{"compound": "Sc2Rh5Te", "space_group": "Pbam", "method": "DFT (r2SCAN)", "density [g cm⁻³]": 9.75, "E_hull (compound itself excluded from the hull) [meV atom⁻¹]": -33, "atomisation energy per atom [eV per atom]": 5.51, "D(EF) [per eV per atom]": 0.46}
{"compound": "Ni6InSi", "space_group": "P4/mmm", "system": "(111) slab, spin polarization neglected", "method": "DFT (LDA)", "E_surf [J/m²]": 2.25}
{"compound": "wurtsalt ZnZrN2", "system": "(10-11) slab", "method": "r2SCAN+rVV10", "E_surf [J/m²]": 1.64}
{"compound": "CdMnSnO4", "space_group": "P4122", "method": "hybrid DFT (HSE06)", "calculated Eg^dir [eV]": 1.40, "density [g cm⁻³]": 6.27, "E_hull (compound itself excluded from the hull) [meV atom⁻¹]": -13}